When AlGaN$_2$ (#166) is calculated with PBEsol on HSE06 bands with spin–orbit coupling, the hole mobility in the ab plane at 300 K is 40.35 cm² V⁻¹ s⁻¹, the mobility of holes in the c direction at 300 K is 46.74 cm² V⁻¹ s⁻¹, the 300 K mobility of holes in the loading direction is 46.74 cm² V⁻¹ s⁻¹ and the μ$_p$ (⊥ stress, avg., 300 K) is 40.35 cm² V⁻¹ s⁻¹. As measured, Al0.5Ga0.5N (alloy, wurtzite, P63mc) has a hole mobility of 2.7 cm²/(V s) (film, 2.2e+17 carriers per cm³, p-type, Mg-doped, on AlN/sapphire template).